Task: estimate the r²SCAN result for YMgZn (space group P63/mmc).
Answer: interband contribution to ε_2 at 0.5 eV 40, interband contribution to ε_2 at 0.75 eV 20, interband contribution to ε_2 at 1 eV 15, interband contribution to ε_2 at 1.25 eV 7.7, interband contribution to ε_2 at 1.5 eV 6.8 and interband contribution to ε_2 at 2 eV 19